Within ωB97M(2)//PBE0-D3(BJ), the gas-phase reaction SiH3(OtBu) → SiH3 + OtBu (remark: not checked against measurements) is found to have a bond strength as the dissociation enthalpy at T = 298 K of 466.6 kJ/mol.